We ran PBEsol on rhombohedral Sn4Cu2In in R-3m and found that its formation energy is 0.0 eV atom⁻¹.

When Zr2AlSi2 in Immm is calculated with MS-PBEl, the formation energy is -0.7 eV atom⁻¹.

When cubic NiBa2TeO6 in Fm-3m is calculated with LDA (remark: not the ground state; doubtful: it includes the strain energy of another functional's geometry), the formation energy is -2.2 eV atom⁻¹.

When tetragonal AuCuPt2 in I4/mmm is calculated with LDA (remark: doubtful: it includes the strain energy of another functional's geometry), the formation energy is 0.0 eV atom⁻¹.

We ran MACE-MPA-0 (machine-learned potential) on monoclinic Cd4LaCa3Si4 in C2/m (remark: doubtful: it relaxed to a cell whose proportions differ from the given one's by over 8%) and found that its formation energy is -0.4 eV atom⁻¹.

We ran SevenNet-l3i5 (machine-learned potential) on trigonal Al3CuTi4 in P3m1 and found that its formation energy is -0.1 eV atom⁻¹.

We ran SevenNet-l3i5 (machine-learned potential) on hexagonal Pd5Sr in P6/mmm and found that its formation energy is -0.4 eV atom⁻¹.

We ran optB86b-vdW on rhombohedral V2CGe in R-3m and found that its formation energy is -0.5 eV atom⁻¹.

We ran SOGGA on tetragonal Pd2InAu2Sb in P-4m2 and found that its formation energy is -0.1 eV atom⁻¹.

We ran r²SCAN on Cu2HgTiS4 in I-42m and found that its formation energy is -0.7 eV atom⁻¹.

When tetragonal RhVNb2 in P4/mmm is calculated with rSCAN (remark: doubtful: it includes the strain energy of another functional's geometry), the formation energy is -0.2 eV atom⁻¹.

We ran MS1 on Rb3LuBr6 in R-3 and found that its formation energy is -2.0 eV atom⁻¹.

We ran optB88-vdW on orthorhombic ordered In0.6Al0.4P0.4As0.6 in Imm2 and found that its formation energy is -0.4 eV atom⁻¹.

We ran optB88-vdW on trigonal RuHf2 in P-3m1 and found that its formation energy is -0.3 eV atom⁻¹.

We ran SevenNet-0 (machine-learned potential) on CuAl4InO8 in R3m and found that its formation energy is -2.4 eV atom⁻¹.

When Rb2AgRhF6 in Fm-3m is calculated with r²SCAN+D3(BJ), the formation energy is -2.3 eV atom⁻¹.